Sr5Pt2CuAgSb4Cl2 in P3m1 by r2SCAN+rVV10 => net magnetization 0.00 μB per atom